DFT results

Within GAM, the (11-20) surface plane of SrNiCuSi in P-6m2 (4.0 Å thick film) is found to have an E_vac − E_F of 3.20 eV.